Compound, Case, Functional, Highest H Hirshfeld spin population, Spin population (Hirshfeld) of the chlorine atom
gaseous InH2Cl⁺, "doublet, cation of: chlorodihydridoindium", ωB97X-D3(BJ), 0.77, 0.05